When a lone Co adatom on the Mn-alloyed Al(111) surface, with Mn in 25% of top-layer sites is calculated with transition-state theory on r²SCAN+rVV10 (remark: not checked against measurements; the adatom is metastable, as it's lower once it enters or rearranges the surface; the adatom is partly embedded, or the surface buckles under it; functionals disagree on its spin; the added element's arrangement is assumed; the prefactor is assumed, and may be tenfold off), the Γex per path for adatom exchange with a surface atom at 25 °C is 4.5e+09 s⁻¹, the Γex per path for adatom exchange with a surface atom at 100 °C is 2.4e+10 s⁻¹, the Γex per path for adatom exchange with a surface atom at 250 °C is 1.8e+11 s⁻¹ and the Γex per path for adatom exchange with a surface atom at 400 °C is 5.7e+11 s⁻¹.